Relaxed structures from a DFT study of CHF3 adsorbed on bare GaN(10-10)

They can include metastable forms and reference structures, such as a clean host or a free molecule. Learned potentials proposed many of the starting structures, and made any amorphous part.

A slab (CF3Ga48HN48), relaxed in r2SCAN+rVV10 with the first 48 atoms held:
101
Lattice="10.8451 0 0 -4.9375 9.0948 0 0 0 26" pbc="T T F"
N 8.517 0.959 5
N 0.464 2.475 5
N 3.256 3.991 5
N 6.048 5.507 5
N -2.005 7.022 5
N 0.787 8.538 5
Ga 1.319 0.9 5.248
Ga 4.111 2.416 5.248
Ga 6.903 3.932 5.249
Ga -1.15 5.448 5.248
Ga 1.642 6.963 5.248
Ga 4.434 8.479 5.248
Ga 6.825 0.746 5.797
Ga -1.228 2.262 5.797
Ga 1.564 3.777 5.797
Ga 4.356 5.293 5.797
Ga -3.697 6.809 5.797
Ga -0.904 8.325 5.797
N 3.105 0.939 5.881
N 5.897 2.455 5.882
N -2.155 3.97 5.882
N 0.637 5.486 5.881
N 3.429 7.002 5.881
N -4.624 8.518 5.881
N 7.118 0.207 7.729
N -0.935 1.723 7.729
N 1.857 3.238 7.729
N 4.649 4.754 7.729
N -3.404 6.27 7.729
N -0.612 7.786 7.729
Ga -0.011 0.02 7.779
Ga 2.781 1.536 7.779
Ga 5.574 3.052 7.779
Ga -2.48 4.567 7.779
Ga 0.313 6.083 7.779
Ga 3.105 7.599 7.779
N 1.699 0.199 8.649
Ga 8.215 1.515 8.622
N 4.491 1.715 8.649
Ga 0.163 3.03 8.622
N 7.283 3.232 8.65
Ga 2.955 4.546 8.622
N -0.769 4.747 8.649
Ga 5.747 6.062 8.622
N 2.023 6.262 8.649
Ga -2.306 7.577 8.622
N 4.815 7.778 8.649
Ga 0.486 9.093 8.622
Ga 1.398 0.757 10.511
N 8.521 0.957 10.479
Ga 4.183 2.274 10.503
N 0.468 2.474 10.483
Ga 6.983 3.794 10.504
N 3.257 3.989 10.479
Ga -1.073 5.304 10.511
N 6.049 5.505 10.48
Ga 1.72 6.817 10.509
N -2.006 7.019 10.483
Ga 4.515 8.335 10.509
N 0.786 8.533 10.479
Ga 6.811 0.772 11.339
Ga -1.244 2.296 11.347
Ga -0.925 8.357 11.347
N 3.094 0.967 11.407
N 5.886 2.475 11.384
Ga 1.55 3.812 11.355
N 8.672 3.996 11.407
Ga 4.337 5.328 11.353
N 0.621 5.511 11.402
Ga 7.127 6.84 11.356
N 3.414 7.029 11.397
N -4.637 8.544 11.402
N 7.13 0.184 13.235
N -0.922 1.701 13.245
N 4.662 4.73 13.232
N -0.601 7.763 13.245
Ga 2.799 1.511 13.343
Ga 5.59 3.021 13.281
N 1.875 3.218 13.254
Ga 8.377 4.538 13.343
Ga 0.332 6.055 13.336
N 7.448 6.244 13.254
Ga 3.122 7.567 13.331
Ga 5.91 9.083 13.336
Ga 5.345 0.144 13.865
Ga 8.136 1.659 13.865
Ga 0.086 3.178 13.876
Ga 2.883 4.693 13.904
Ga 5.662 6.202 13.904
Ga -2.389 7.723 13.877
N 1.698 0.204 14.133
N 4.503 1.728 14.139
N 7.266 3.228 14.139
N -0.773 4.75 14.133
N 2.02 6.271 14.132
N 4.809 7.785 14.132
H 5.475 3.214 15.973
F 3.716 4.184 16.216
F 5.637 5.217 16.216
C 5.034 4.038 16.534
F 5.116 3.886 17.843

A slab (CF3Ga48HN48), relaxed in r2SCAN+rVV10 with the first 48 atoms held:
101
Lattice="10.8451 0 0 -4.9375 9.0948 0 0 0 26" pbc="T T F"
N 8.517 0.959 5
N 0.464 2.475 5
N 3.256 3.991 5
N 6.048 5.507 5
N -2.005 7.022 5
N 0.787 8.538 5
Ga 1.319 0.9 5.248
Ga 4.111 2.416 5.248
Ga 6.903 3.932 5.249
Ga -1.15 5.448 5.248
Ga 1.642 6.963 5.248
Ga 4.434 8.479 5.248
Ga 6.825 0.746 5.797
Ga -1.228 2.262 5.797
Ga 1.564 3.777 5.797
Ga 4.356 5.293 5.797
Ga -3.697 6.809 5.797
Ga -0.904 8.325 5.797
N 3.105 0.939 5.881
N 5.897 2.455 5.882
N -2.155 3.97 5.882
N 0.637 5.486 5.881
N 3.429 7.002 5.881
N -4.624 8.518 5.881
N 7.118 0.207 7.729
N -0.935 1.723 7.729
N 1.857 3.238 7.729
N 4.649 4.754 7.729
N -3.404 6.27 7.729
N -0.612 7.786 7.729
Ga -0.011 0.02 7.779
Ga 2.781 1.536 7.779
Ga 5.574 3.052 7.779
Ga -2.48 4.567 7.779
Ga 0.313 6.083 7.779
Ga 3.105 7.599 7.779
N 1.699 0.199 8.649
Ga 8.215 1.515 8.622
N 4.491 1.715 8.649
Ga 0.163 3.03 8.622
N 7.283 3.232 8.65
Ga 2.955 4.546 8.622
N -0.769 4.747 8.649
Ga 5.747 6.062 8.622
N 2.023 6.262 8.649
Ga -2.306 7.577 8.622
N 4.815 7.778 8.649
Ga 0.486 9.093 8.622
Ga 1.399 0.756 10.509
N 8.516 0.955 10.479
Ga 4.19 2.273 10.511
N 0.469 2.473 10.479
Ga 6.975 3.79 10.504
N 3.26 3.991 10.483
Ga -1.07 5.31 10.503
N 6.049 5.505 10.48
Ga 1.719 6.819 10.511
N -2.004 7.021 10.48
Ga 4.512 8.333 10.509
N 0.786 8.535 10.482
Ga 6.805 0.778 11.347
Ga -1.242 2.288 11.339
Ga 1.548 3.812 11.348
N 3.093 0.966 11.402
N 5.886 2.483 11.407
N -2.167 3.992 11.384
Ga 4.342 5.328 11.356
N 0.619 5.512 11.407
Ga -3.716 6.844 11.353
N 3.413 7.027 11.402
Ga -0.926 8.356 11.355
N -4.639 8.546 11.397
N 7.129 0.184 13.244
N -0.923 1.7 13.236
N 1.87 3.217 13.245
N -3.391 6.247 13.233
Ga 2.794 1.504 13.336
Ga 5.592 3.027 13.343
Ga -2.463 4.538 13.281
N 4.667 4.735 13.254
Ga 0.324 6.055 13.342
Ga 3.124 7.571 13.335
N -0.605 7.76 13.254
Ga -4.931 9.084 13.331
Ga 5.34 0.144 13.876
Ga 8.137 1.661 13.865
Ga 0.083 3.176 13.865
Ga 2.878 4.695 13.876
Ga 5.675 6.21 13.905
Ga -2.391 7.718 13.903
N 1.694 0.207 14.132
N 4.49 1.721 14.133
N 7.295 3.244 14.139
N -0.787 4.745 14.139
N 2.019 6.266 14.133
N 4.811 7.788 14.132
H 8.259 4.729 15.975
F 6.495 5.692 16.207
F -2.433 6.732 16.223
C 7.812 5.551 16.534
F 7.883 5.396 17.844
